DFT results

Compound; Symmetry; experiment; Functional; Calculated minimum direct band gap [eV]
CsCl-type ammonium chloride; P-43m; -; r²SCANh; 6.47
Sn2P2Se6; P21/c; band gap 1.73 eV (single crystal); PBE0; 2.76